With HSE06 hybrid DFT, we obtain for Cl1 Fe2 I5 (space group Amm2, no. 38) a calculated band gap E$_{g}$ of 0.00 eV.